PBEsol predicts that rs-BaO (16-f.u. supercell, 1 Ba replaced with Ca) (unstressed R3m cell, pseudocubic setting a ≤ b ≤ c, monodomain, constant strain, 0 K) (remark: the same calculation in r2SCAN+rVV10 missed its lab check; the cell is polar, so this may be a frozen ferroelectric's response) has a minimum eigenvalue of the total (electronic + ionic) dielectric tensor of 58.7, a principal static dielectric constant ε_2 (ε_1 ≤ ε_2 ≤ ε_3) of 65.7 and a largest eigenvalue of the static dielectric tensor of 65.7.
LDA predicts that an uncharged 180° domain wall in an SnS-type monolayer of Ge2SSe (Ge and S above, Ge and Se below) (started on a row with a lower metal, two walls per 6 cells) (remark: not checked against measurements; the wall may be at a saddle, and functionals differ widely) has a domain-wall energy per unit length (negative when stripes are favoured) of 40.23 meV/Å and a max. polar off-centering between DWs divided by the monodomain value of 0.81.
r²SCAN on PBEsol geometries gives randomly placed Si atoms on Zr sites in ZrSi2 [Cmcm] (5.9 per 100 lattice sites, or 18% of the Zr sites) (remark: many defects may have changed form on relaxing; not fully relaxed) a Fermi-level DOS per atom of 0.24 states/(eV atom).
LAK on r²SCAN geometries predicts that an O atom (bonded to 3 In and 1 Zn; 3.96 Å from the defect) at interstitial H (charge -1; as a hydroxyl; nearest metals Zn at 2.4 Å, Zn at 2.5 Å, In at 2.7 Å, In at 2.8 Å and In at 3.0 Å) in a-In-Zn-O (cation ratio In:Zn = 2:1) (remark: such values missed their lab check; a learned potential made the glass; metals trap two of the electrons, and in HSE06 such forms are almost never as stable as charge +1; includes a lasting rearrangement of the glass; the sign means little, as η is near 1) has a C_Q (e²qQ/h) of ¹⁷O of -3.26 MHz.
r²SCAN+rVV10 predicts that the band of the rock of CH3 bonded to N (mixed with the antisymmetric N-C stretch of CH3 bonded to N; the 3rd highest in wavenumber of 4 such; 6 modes per cell) at the reacting site after the step C-H* + Hf(NMe2)4 → C-Hf(NMe2)3* + HNMe2 on diamond(111), with one H on each top C atom (0.9 nm² cell) (remark: the product may have lower forms) has a harmonic vibrational frequency of the band's lowest mode of 1075 cm-1 and a maximum harmonic wavenumber among the band's modes of 1095 cm-1.
RPBE on r²SCAN geometries predicts that zirconium on the aluminum site (Zr_{Al}) in Ru2Al3 intermetallic [I4/mmm] (lowest-energy inequivalent site) (remark: not checked against measurements) has a solution energy of Zr relative to bulk Zr and bulk Al of -0.11 eV.
PBEsol on r²SCAN geometries gives manganese on the nitrogen site (Mn_{N}) in niobium(III) nitride (NbN) [P-6m2] (remark: not checked against measurements) a defect formation energy of dissolved Mn, chemical potentials set by bulk Mn and N2 of 7.31 eV.
DD-PBE0 on HSE06 geometries predicts that a vacancy–indium defect pair (v_{Ge}–In_{Ge}) in germanium-I (at the measured lattice, charge -2, spin 1/2, about C2h symmetry, nucleus: In with 6 Ge at 2.83 to 2.86 Å, part of the defect, 2.85 Å from the atom with the most spin) (remark: probably depends on the cell's size; sensitive to the k-mesh; the isotropic part lacks core polarization) has an isotropic part of the ¹¹⁵In hyperfine interaction of -143 MHz and a b(¹¹⁵In) (A∥ = a + 2b) of -0.72 MHz.
RPBE//r²SCAN+rVV10 predicts that the reaction H2S(g) → S(surface) + H2(g) on initially clean Rh(100) after adsorption of 3.5 S atoms per nm² (in-plane supercell area: 1.15 nm2) (remark: r2SCAN+rVV10 missed its lab check) has a mean energy of reaction for building up this coverage from zero of -2.33 eV.
PBEsol (partly with r²SCAN force constants) + T-matrix predicts that carbon on the hafnium site (C_{Hf}) in baddeleyite-type hafnium(IV) oxide (charge state 0, optimized geometry with off-center C, similar to an interstitial-vacancy complex) (remark: not checked against measurements; the host's anharmonic force constants fit less well than usual) has a lowest-lying phonon scattering resonance frequency, phase-shift derived, sharp or broad of 4.5 THz.
RPBE//r²SCAN+rVV10 predicts that the reaction Sr* + 2 F* + 2 Hdmae(g) → Sr vacancy + Sr(dmae)2(g) + 2 HF(g) (dmae = 2-dimethylaminoethoxide) at a top Sr atom (originally bonded to 7 F) on (111) surface of SrF2 (in-plane supercell area: 1.29 nm2) (remark: r2SCAN+rVV10 missed its lab check on which materials etch) has an overall reaction energy per removed atom of 6.19 eV.
optB88-vdW on rev-vdW-DF2 geometries predicts that an ordered monolayer of the alkyne C6H10 (R-C≡CH → RCC* + ½ H2, R = butyl) on clean Ag(111) (Γ = 4.63 molecules nm⁻², 1/cell) (remark: not checked against measurements; noisy by about 0.05 eV) has a surface work function prior to functionalisation of 4.78 eV.
PBEsol on HSE06 geometries predicts that a lithium–fluorine defect pair (Li_{Ga}–F_{N}) in wurtzite gallium mononitride [P63mc] (net charge +1, electron spin 1/2, roughly Cs local symmetry) has a net spin magnetization summed over all F sites of 0.00 electrons, a net spin magnetization summed over all Ga sites of 0.00 electrons, a net spin magnetization summed over all Li sites of 0.02 electrons and a net spin magnetization summed over all N sites of 0.97 electrons.
ωB97M-V/C-PCM//B3LYP-D4 gives aqueous-phase B–O bond scission by H2O in the B(OH)2–OSi(OH)3 cluster model of borosilicate glass (microsolvated with 1 extra H2O, in neat H2O, associative (via adduct)) (remark: this method missed its lab check; the change with temperature is unreliable) a log10 of the reaction rate per bond in 1/s from the Eyring equation for pure water at 80 °C of -1.2 and a log10 of the reaction rate per bond in 1/s from the Eyring equation for pure water at 160 °C of -0.1.
optB88-vdW//rev-vdW-DF2 gives AlCl3* on Al-terminated θ-CuAl2(001) with 2.2 acac/nm² (1.83 nm² cell, acac: acetylacetonate) (remark: the same calculation in rev-vdW-DF2 missed its lab check on clean surfaces; the surface itself rearranges; the layer rearranges into a lower form than its reference; the clean surface's cell may differ in width) a change in E_ads with respect to the pristine surface (positive = less strongly bound) of -0.06 eV.
LDA gives α-PbO2-type TiO2 with 1 Y and 1 P both substituting for Ti per 16 formula units (most favorable arrangement found, no external stress) (remark: the same calculation in r2SCAN+rVV10 missed its lab check; the rutile cell can't hold a distortion that may lower it; the α-PbO2-type cell is partly reconstructed; these methods wrongly put other TiO2 phases below rutile; the α-PbO2-type cell's phonons weren't tested) a relative phase energy E − E(rutile) of -57.7 meV per formula unit.
r²SCAN predicts that an O atom (bonded to 2 In and 2 Zn; 3.57 Å from the defect) at interstitial H (charge -1; as a hydroxyl; nearest metals Ga at 2.4 Å, Zn at 2.5 Å, In at 2.6 Å, In at 2.8 Å and In at 2.9 Å) in amorphous 3:1:1 indium-gallium-zinc oxide (remark: not checked against measurements; a learned potential made the glass; it may ionize in a larger cell; metals trap two of the electrons, and in HSE06 such forms are almost never as stable as charge +1; includes a lasting rearrangement of the glass; without the cell's charged background, about 0.2 eV higher per unit of positive charge; with the core hole its sign may differ) has an initial-state contribution to the O 1s binding energy shift from the average over O atoms in the defect-free film of 0.26 eV and a ΔE_B(O 1s, initial state) with respect to the same site in the defect-free cell of -0.19 eV.
PBEsol on HSE06 geometries predicts that a magnesium–iron defect pair (Mg_{Ga}–Fe_{Ga}) in monoclinic gallium sesquioxide (defect charge +1, S = 3/2, Ga positions (6 × O, d_avg = 2.00 Å) and (6 × O, d_avg = 2.00 Å), ~C1 point symmetry) (remark: the ground state is unsure) has a net spin magnetization summed over all Fe sites of 2.21 electrons, a net spin magnetization summed over all Ga sites of 0.03 electrons, a net spin magnetization summed over all Mg sites of 0.01 electrons and a net spin magnetization summed over all O sites of 0.75 electrons.
optB88-vdW//rev-vdW-DF2 gives CH2 on Si-terminated CoSi2(111) with 5.4 preadsorbed CH3 per nm² (periodic surface cell of 1.12 square nanometres) (remark: the same calculation in rev-vdW-DF2 missed its lab check on clean surfaces; the surface itself rearranges) a formation energy (reference species: CH4(g), H2(g)) of 0.71 eV and a change in E_ads with respect to the pristine surface (positive = less strongly bound) of -0.09 eV.
TASK predicts that Ge_i near the HfO2/SiO2/Si0.75Ge0.25(001) interface (Si0.75Ge0.25 strained to Si) (1.4 Å into the amorphous SiO2 from interface 4, the lower (001) face of Si0.75Ge0.25 against SiO2, bonded to 3 O at charge +2, bonded to 1 H + 1 O + 2 Si at charge 0) (remark: one site in one model; the defect moves or rebonds away from this site; not converged with the cell's size; its depth differs with its charge; the same calculation in HSE06 missed its lab check) has a defect effective U parameter centered on charge state +1 of -2.04 eV.
ωB97M-V//ωB97X-D3(BJ) predicts that the gas-phase protolysis Rh(NH2)2Cl + NH3 → Rh(NH2)3 + HCl (remark: this method missed its lab check on activation energies; DFT didn't confirm the whole path; the saddle lies below the separated products; part of the path wasn't followed, so the barrier may be higher) has a singlet TS enthalpy at 298 K with respect to the isolated reactants of 44.6 kJ mol⁻¹.
DD-RSH-CAM predicts that rhodium on the gallium site (Rh_{Ga}) in ordered Ga0.25Al0.75P [P-43m] (chemically ordered alloy) has a distance between Rh and its nearest neighbor P in the -1 charge state of 2.37 Å, an off-center displacement of Rh (charge state -1) of 0.00 Å, a distance between Rh and its nearest neighbor P in the -2 charge state of 2.35 Å and an off-center displacement of Rh (charge state -2) of 0.18 Å.
RPBE//r²SCAN+rVV10 gives the reaction Pd* + 2 Cl* + THF(g) → Pd vacancy + PdCl2(THF)(g) at a top Pd atom (originally bonded to 4 Cl) on α-PdCl2(110) surface (in-plane supercell area: 1.55 nm2) (remark: not checked against measurements) an overall reaction energy per removed atom of 1.64 eV.
r²SCAN gives Co substituting for W at the coincidence interface of tetragonal WSi2(110) with Ti-terminated TiN(111) (most stable site, one solute atom per 0.71 nm², matched at 4:9 surface cells, rotated by 0.2°, TiN strained by 1.2% and 0.4%) (remark: an idealized interface, with no sites tried inside the TiN) a solute-to-nearest-Si distance for the Co solute of 2.26 Å, a solute-to-nearest-Ti distance for the Co solute of 2.59 Å, a solute-to-nearest-W distance for the Co solute of 2.95 Å, a Bader charge of solute Co of -0.68 e, a magnetic moment of the Co solute (Hirshfeld) of 0.00 μB and a Co solute Voronoi volume of 12.3 Å³.